DFT results

DFT (PBEsol) run on ScCoSi (space group Pnma) finished: V/N = 14 Å³/atom
r2SCAN meta-GGA run on (110) Mn3B surface (space group P42/n, No. 86) finished: E_vac − E_F = 3.9 eV
r2SCAN meta-GGA run on Rh2InGa (space group Fm-3m), (110) surface (remark: on (110), with the saddle 0.50 eV below the gas) finished: r²SCAN barrier height E_b for dissociative chemisorption of gaseous H2 = 0 eV
r²SCAN+rVV10 run on (100) AlGa3Li4Cs8As8 surface (space group C2, No. 5) finished: ionization potential (semilocal DFT) = 1.45 eV, semilocal electron affinity χ = E_vac − E_C = 0.03 eV